DFT results

Sc2InTe (P6_3/mmc) by PBEsol (remark: without LO-TO splitting) → maximum zone-center phonon frequency (no LO-TO splitting) 243 1/cm
La4Co3Zn (Pmm2) by PET-OMat-S (machine-learned potential) (remark: doubtful: it relaxed to a cell whose proportions differ from the given one's by over 8%; without LO-TO splitting) → maximum zone-center phonon frequency (no LO-TO splitting) 199 1/cm
Sr2PtAuGa12 (I4/mmm) by PET-OMAD-S (machine-learned potential) (remark: without LO-TO splitting) → maximum zone-center phonon frequency (no LO-TO splitting) 234 1/cm
Au2Ga (Fm-3m) by BLYP (remark: without LO-TO splitting) → maximum zone-center phonon frequency (no LO-TO splitting) 146 1/cm
C17H10FN3O2 (P-1) by PET-OMat-S+D3(BJ) (machine-learned potential) (remark: doubtful: the cell isn't fully relaxed; without LO-TO splitting) → maximum zone-center phonon frequency (no LO-TO splitting) 3238 1/cm
AgPd2Zn (P4/mmm), started as P4/mmm by HSE06 (remark: without LO-TO splitting) → maximum zone-center phonon frequency (no LO-TO splitting) 206 1/cm
MgPbSSe (R3m), +2.4% uniaxial deformation along [0001], cell otherwise fixed by PBEsol (remark: without LO-TO splitting) → maximum zone-center phonon frequency (no LO-TO splitting) 225 1/cm
InBiS2 (R-3m) by MACE-MPA-0 (machine-learned potential) (remark: without LO-TO splitting) → maximum zone-center phonon frequency (no LO-TO splitting) 322 1/cm
ZrAlNi6 (P4/mmm) by MACE-MPA-0 (machine-learned potential) (remark: without LO-TO splitting) → maximum zone-center phonon frequency (no LO-TO splitting) 282 1/cm
Ti8Re (I4/mmm) by r2SCAN (remark: without LO-TO splitting) → maximum zone-center phonon frequency (no LO-TO splitting) 273 1/cm
GeSi5 (P-3m1), -1% uniaxial strain along [0001] by CHGNet 0.3.0 (machine-learned potential) (remark: without LO-TO splitting) → maximum zone-center phonon frequency (no LO-TO splitting) 395 1/cm
NbCu2CoAl2 (Pmma) by SevenNet-0 (machine-learned potential) (remark: without LO-TO splitting) → maximum zone-center phonon frequency (no LO-TO splitting) 299 1/cm
Mg2ZnSnSe4 (Pmm2) by MACE-MPA-0 (machine-learned potential) (remark: without LO-TO splitting) → maximum zone-center phonon frequency (no LO-TO splitting) 215 1/cm
ReSSe (R3m) by optB88-vdW (remark: without LO-TO splitting) → maximum zone-center phonon frequency (no LO-TO splitting) 347 1/cm
CdAlNO (Pmc2_1) by MACE-MPA-0 (machine-learned potential) (remark: without LO-TO splitting) → maximum zone-center phonon frequency (no LO-TO splitting) 652 1/cm
Ag3Cu2NiBi2 (R3m) by SevenNet-l3i5 (machine-learned potential) (remark: without LO-TO splitting) → maximum zone-center phonon frequency (no LO-TO splitting) 157 1/cm
InAlNSb (P2_1/m) by PET-OMat-S (machine-learned potential) (remark: without LO-TO splitting) → maximum zone-center phonon frequency (no LO-TO splitting) 655 1/cm
Ti3Mo3CN2 (P31m) by PBEsol (remark: without LO-TO splitting) → maximum zone-center phonon frequency (no LO-TO splitting) 689 1/cm
FeNi8Au2 (C2/m) by EAM (force field) (remark: without LO-TO splitting) → maximum zone-center phonon frequency (no LO-TO splitting) 269 1/cm
Cs2PoI6 (Fm-3m), +4.5% equibiaxial strain in (110), other strain components zero by PBEsol (remark: without LO-TO splitting) → maximum zone-center phonon frequency (no LO-TO splitting) 138 1/cm
MgHg5S2Te4 (P3m1) by r2SCAN (remark: without LO-TO splitting) → maximum zone-center phonon frequency (no LO-TO splitting) 272 1/cm
Ga2AlNSb2 (P3m1) by SevenNet-0 (machine-learned potential) (remark: without LO-TO splitting) → maximum zone-center phonon frequency (no LO-TO splitting) 635 1/cm
KIBr2 (R-3m) by PBEsol (remark: without LO-TO splitting) → maximum zone-center phonon frequency (no LO-TO splitting) 164 1/cm
K2CaBr4 (I4/mmm) by PBEsol (remark: without LO-TO splitting) → maximum zone-center phonon frequency (no LO-TO splitting) 236 1/cm